crystal  space group  functional  incompressibility [GPa]
B4AsP3  P-43m, cubic  r²SCAN  163